Simulation summary

## Ag3P11 in Cm, -1% biaxial strain in the (100) plane
r2SCAN results
strain along the (100) plane normal: 0.532 %